Calculated properties

When a C atom (bonded to H, 2 C and Co; one of 5 alike) of intact adsorbed CoCp(CO)2 on fluorinated monoclinic HfO₂(1̄11) with a surface F density of 18.3 × 10¹⁴ cm⁻² (coverage 0.76 × 10¹⁴ cm⁻²) is calculated with r²SCAN on r²SCAN+rVV10 geometries (remark: the surface is metastable, as it has a lower form; a bond of the surface opens), the Bader charge of C (ground state) is -0.08 e, the Bader charge of C (with the core hole, counting its charge) is -1.19 e, the adsorbate's gain of Bader electrons with the core hole (which overstates the charge transfer) is 0.07 and the range of the initial-state C 1s shifts over the like atoms (highest less lowest) is 0.32 eV.

When the Cl interstitial (Clᵢ) in V₂AlC (No. 194) (in equilibrium with HCl and H₂ at 1 bar each, compound phases excluded) is calculated with r2SCAN meta-GGA (remark: not checked against measurements), the log10 of the solubility in Cl atoms per host atom (100 °C) is -62.9, the log10 of the solubility in Cl atoms per host atom (400 °C) is -37.5 and the log10 of the solubility in Cl atoms per host atom (800 °C) is -25.6.

We ran HSE06 on r²SCAN geometries on Ir interstitial in a-TiSi₂O₆ (charge q = -1, EF − E_VBM = Eg/2, mean of the per-cell minimum-energy sites) (remark: not checked against measurements; a learned potential made the glass; the glass settled further in some cells) and found that its solution energy (against a free Ir atom) is -1.59 eV.

When an F atom (in F3S; bonded to S; F-S 1.59 Å) of reacted SF4 (split into CH3F3S (with CH3 from the slab, with no bond to the surface) and F (on Si)) on α-cristobalite SiO₂(101) surface with 2.4 OSi(CH3)3 and 2.4 OH groups per nm² (coverage 0.61 × 10¹⁴ cm⁻²) is calculated with HSE06 ΔSCF on r²SCAN+rVV10 geometries (remark: not checked against measurements; one of several forms of this termination; other products may be lower), the core-level F 1s binding-energy shift (relative to F bonded to S in gaseous SF4, a mean over 4 such atoms) is -1.53 eV.

When the N–N complex (NO–NO) in cubic Y₂O₃ (No. 206) (charge +2, spin 1, about C2 symmetry, nucleus: O with 4 Y at 2.28 to 2.32 Å, 2.92 Å from the atom with the most spin, mean of 2 alike) is calculated with HSE06 hybrid DFT, the isotropic ¹⁷O hyperfine coupling a is -2.16 MHz, the axial ¹⁷O hyperfine coupling b (A∥ = a + 2b) is -1.39 MHz, the quadrupole coupling eQVzz/h of ¹⁷O is -0.88 MHz, the field-gradient asymmetry η is 0.68, the net spin on the atom (in its Voronoi cell) is 0.015 electrons and the net s spin on the atom (in its PAW sphere) is 0.001 electrons.

We ran r2SCAN meta-GGA on the defect pair formed by two off-centre C-on-Ni substitutionals in NiSi (No. 62) (MnP prototype, 96 atoms in the defect-free supercell) (remark: not checked against measurements; may include binding to the vacancy beside C; the two sharing one site, which wasn't tried, may be lower; the interaction reaches far, so further shells and periodic images may matter; only an order of magnitude, with no vibrational entropy) and found that its log10 of the equilibrium pairing constant (the pairs' concentration over the product of the lone atoms', all per host atom, in dilute solution at 100 °C) is 17.4 and its log10 of the equilibrium pairing constant (the pairs' concentration over the product of the lone atoms', all per host atom, in dilute solution at 400 °C) is 9.8.

We ran HSE06 hybrid DFT on Ga on Hf's site next to Y on Zr's site in HfZrO4 (Pc) (polar orthorhombic phase, Hf and Zr in alternate (001) planes, charge -1, spin 1/2, about C1 symmetry, nucleus: O with 1 Ga at 2.00 Å, 1 Hf at 2.29 Å and 1 Y at 2.42 Å, with the most spin) (remark: this charge is never the stable one) and found that its isotropic ¹⁷O hyperfine coupling a is -50.7 MHz, its axial ¹⁷O hyperfine coupling b (A∥ = a + 2b) is -122 MHz, its quadrupole coupling eQVzz/h of ¹⁷O is -13.1 MHz, its field-gradient asymmetry η is 0.39, its net spin on the atom (in its Voronoi cell) is 0.809 electrons and its net s spin on the atom (in its PAW sphere) is 0.012 electrons.

We ran r2SCAN meta-GGA on GaSb (space group F-43m) doped with Si to 1.1×10²¹ cm⁻³ (6.25% substitution of Ga) (periodic dopant array, charge state q = 0, cell fixed to the undoped r2SCAN+rVV10 lattice, no SOC) (remark: the same calculation in HSE06 missed its lab check) and found that its rise of the absorption edge (undoped host with as many electrons in rigid bands) is 0.712 eV, its optical effective mass (undoped host with as many electrons in rigid bands) is 0.204 m_e and its unscreened plasma energy (undoped host with as many electrons in rigid bands) is 2.72 eV.

We ran transition-state theory on r²SCAN+rVV10 on one HF molecule in a-As₂Se₃ (closest guest–host pair H···Se at 2.03 Å, in one cell's bottleneck centred 2.06 Å from the nearest atom of the glass without the guest) (remark: not checked against measurements; a learned potential made the glass; a lower path may be missing; uncertain by an order of magnitude or more; a real film may be far more permeable) and found that its log10 of the permeability in mol/(m s Pa) (that cell's, dilute gas, 200 °C) is -18.3 and its log10 of the permeability in mol/(m s Pa) (that cell's, dilute gas, 400 °C) is -17.3.

We ran r²SCAN ΔSCF on a metal with a share of the trapped electrons at interstitial H (charge -1; with two electrons trapped on metals) in amorphous In-Zn-O with In:Zn = 1:5 (remark: not checked against measurements; a learned potential made the glass; without the cell's charged background, about 0.2 eV higher per unit of positive charge; most sites may ionize in a larger cell; most sites include a lasting rearrangement of the glass; most sites are probably less stable than at charge +1) and found that its core-level In 3d binding-energy shift (relative to its element's mean in the defect-free film, mean over 14 sites where that is In) is -0.54 eV, its core-level In 3d binding-energy shift (relative to its element's mean in the defect-free film, lowest of 14 sites where that is In) is -0.94 eV, its core-level In 3d binding-energy shift (relative to its element's mean in the defect-free film, highest of 14 sites where that is In) is 0.05 eV, its core-level In 3d binding-energy shift (relative to its element's mean in the defect-free film, mean over the 7 sites where it's bonded to 3 O) is -0.48 eV and its core-level In 3d binding-energy shift (relative to its element's mean in the defect-free film, mean over the 6 sites where it's bonded to 4 O) is -0.61 eV.

When Zn replacing Cu at the (211) twin in θ CuAl₂ (1 solute atom per 0.74 nm²) is calculated with r2SCAN meta-GGA (remark: not checked against measurements), the Rice-Wang change in the work of separation per solute atom (negative if embrittling) (solute at its most stable site on either fracture surface) is -0.30 eV, the change in the work of separation per area (solute at its most stable site on either fracture surface) is -0.07 J/m² and the free-surface segregation energy from a substitutional site in bulk CuAl2 (negative if bound) (solute at its most stable site on either fracture surface) is -0.49 eV.

When an extra Nb atom in hydrogenated amorphous silicon nitride (SiN:H) with 20% H (charge 0, mean over cells) is calculated with r2SCAN meta-GGA (remark: the glass is a bond-switching model), the Bader charge of Nb (at the start of migration) is 1.84 e, the net spin moment (at the start of migration) is 1 μB, the distance from Nb to its nearest atom (at the start of migration) is 1.83 Å and the strain energy of the glass (at the start of migration) is 8.54 eV.

When the reaction O-H* + Zr(OtBu)4 → O-Zr(OtBu)3* + tBuOH (first ligand exchange) on hydroxylated m-ZrO₂(1̄11) surface with 4.5 nm⁻² of bridging OH (1.33 nm² supercell) is calculated with r²SCAN+rVV10 (remark: not checked against measurements), the reaction energy (from the separated reactants to the separated products) is -1.16 eV, the reaction energy (from the separated reactants to the separated products, at the best site found) is -2.41 eV, the reaction energy (from the separated reactants to the adsorbed products, before desorption) is -2.02 eV and the desorption energy of the gaseous product is 0.86 eV.

When P diffusion along the fcc Ir Σ3[11̄0](111) STGB is calculated with DFT (PBEsol) (remark: the same calculation in r2SCAN missed its lab check), the segregation energy from its most stable site in bulk Ir (negative if bound) is -0.20 eV.

We ran r²SCAN-D4//ωB97X-D3(BJ) on gaseous CoCp(C4H6)⁻ (doublet, rearranged, anion of: (butadiene)(cyclopentadienyl)cobalt) (remark: a ground state's spin is unsure) and found that its electronic energy of the quartet relative to the doublet is 0.52 eV.

When antisite In on the P sublattice (InP) in cubic InP (No. 216) (overall spin moment 2 μB when the defect charge is +2, 3 μB when it is +1) is calculated with DD-r²SCAN (remark: the spin is unsure), the mass-weighted displacement ΔQ between the charge states (+2/+1) is 4.18 amu^½ Å and the largest displacement of an atom between the charge states (+2/+1) is 0.23 Å.

We ran r²SCAN on HSE06 geometries on the Li–B complex (LiAl–BAl) in w-AlN (charge 0, spin 1, about C1 symmetry, nucleus: Li with 4 N at 1.89 to 2.33 Å, part of the defect, 2.33 Å from the atom with the most spin) and found that its isotropic ⁷Li hyperfine coupling a is -7.89 MHz, its axial ⁷Li hyperfine coupling b (A∥ = a + 2b) is -1.20 MHz, its quadrupole coupling eQVzz/h of ⁷Li is 0.41 MHz and its net spin on the atom (in its Voronoi cell) is 0.054 electrons.

When the reaction ZrCp(NMe2)3 → Zr(C5H5)(NMe2)2* + NMe2* (dissociative adsorption) on pristine TiN(100) surface (1.16 nm² surface cell) is calculated with rev-vdW-DF2//r²SCAN+rVV10 (remark: not checked against measurements; its electronic state is in doubt), the adsorption energy before reaction (negative if bound) is -1.95 eV, the reaction energy (from the separated reactants to the product) is -2.38 eV and the reaction energy (from the separated reactants to the product, at the best site found) is -2.47 eV.

We ran r2SCAN meta-GGA on an O atom (bonded to 1 In and 3 Ga; 3.03 Å from the defect) at an O vacancy with one H 2.1 Å away (charge -1; as H on metal; the missing O was bonded to 2 Ga and 1 Zn; the metals nearest to the vacant site are Ga at 1.6 Å, Zn at 1.9 Å, Ga at 1.9 Å, Ga at 2.7 Å and Zn at 3.4 Å) in a-In–Ga–Zn–O with cation ratio In:Ga:Zn = 2:1:1 (remark: not checked against measurements; a learned potential made the glass; it may ionize in a larger cell; metals trap two of the electrons, and in HSE06 such forms are almost never as stable as charge +1; without the cell's charged background, about 0.2 eV higher per unit of positive charge; with the core hole its sign may differ) and found that its initial-state O 1s binding-energy shift (relative to its element's mean in the defect-free film) is -0.08 eV and its initial-state O 1s binding-energy shift (relative to the same atom without the defect) is -0.11 eV.

We ran HSE06 hybrid DFT on F on O's site next to N on O's site in Si2N2O (Cmc21) (in its lowest form at each charge) (remark: not checked against measurements) and found that its relaxation volume (charge 0) is 3.4 Å³, its slope of the formation energy with tensile biaxial strain in the (001) plane (charge 0) is -73 meV/% and its slope of the formation energy with tensile strain under uniaxial stress along [100] (charge 0) is -44 meV/%.

When the Σ9 (221)[1-10] symmetric tilt grain boundary in fcc Cu (pulled along its normal at 0 K with the lateral lattice held, 80-site bicrystal 5.1 Å across at its narrowest with boundaries 12 Å apart, 450 eV cutoff, strain counted from the clean bicrystal's length, tension positive) is calculated with DFT (PBEsol) (remark: not fully relaxed), the normal stress (at 21% strain) is 11.0 GPa.

When a Zn atom (bonded to 4 O at 1.92 to 2.22 Å) (the higher in coupling of 2 such) in amorphous Ga-Zn oxide (Ga:Zn = 1:1) (defect-free, quenched sample 5) is calculated with r²SCAN with semicore states (remark: such values missed their lab check; a learned potential made the glass), the quadrupole coupling C_Q of ⁶⁷Zn is 30.3 MHz.

When solid Y(C12H24N3)3 (C12H24N3 has SMILES CC(C)N=C([N-]C(C)C)N1CCCCC1) (molecular crystal, space group P1̄, Z = 2 in the primitive cell, hypothetical structure based on the Ce analogue) is calculated with PBE0-D4//rev-vdW-DF2 (remark: the same calculation in rev-vdW-DF2 missed its lab check on differences between like compounds), the static sublimation energy (no vibrations) is 145.6 kJ/mol, the sublimation enthalpy at 298 K (estimated as the static energy minus 2RT) is 140.6 kJ/mol and the D4 dispersion part of the static sublimation energy is 184.0 kJ/mol.

When the reaction Ni(CH3CH(CH2)CH3)Cl* → Ni(CH3C(CH2)CH3)Cl* + H* on Al-terminated NiAl(100) is calculated with optB88-vdW//rev-vdW-DF2 (remark: this method puts whole depositions too far uphill; a bond is so stretched that an adsorbate may be little more than its pieces), the reaction energy (each species adsorbed separately) is -0.35 eV.